* hydroxyl-terminated wurtzite ZnO(0001) with bridging OH at a surface density of 5.6 nm⁻², surface O atom (bonded to Zn, and to C of the adsorbate; accepting an H bond from O; 0.7 Å above the adsorbate-free surface's top heavy atom) beside intact adsorbed Mo(CO)6, coverage 0.92 per nm²: PBEsol ΔSCF on r2SCAN+rVV10 geometries (remark: its lab check passed, but had no case like this; the slab has an unscreened polarization field; the slab's own field lowers the top's lines by roughly 0.2 eV against the substrate's; a bond of the surface opens) BE(O 1s) relative to E_vac of the surface prior to adsorption (single-line experimental calibration) 534.45 eV, O 1s CLS relative to the substrate component 0.93 eV